1. underdense amorphous InGaZnO4 of density 5.53 g/cm³, O atom (of those within 4 Å) whose 1s level changes most at an O vacancy (charge 0): LAK with a full core hole on r²SCAN geometries (remark: such values missed their lab check; a learned potential made the glass; some sites may ionize in a larger cell; some sites include a lasting rearrangement of the glass) shift of the centroid of the O K-edge absorption (relative to the same atom without the defect, mean over 16 sites) 0.05 eV, shift of the centroid of the O K-edge absorption (relative to the same atom without the defect, lowest of 16 sites) -0.23 eV, shift of the centroid of the O K-edge absorption (relative to the same atom without the defect, highest of 16 sites) 0.31 eV, scatter (1σ) of the shift of the centroid of the O K-edge absorption (over 16 sites) 0.16 eV, shift of the centroid of the O K-edge absorption (relative to the same atom without the defect, mean over the 3 sites where it's bonded to 2 Ga and 1 Zn) 0.06 eV, shift of the centroid of the O K-edge absorption (relative to the same atom without the defect, mean over the 5 sites where it's bonded to 1 In, 1 Ga and 1 Zn) -0.02 eV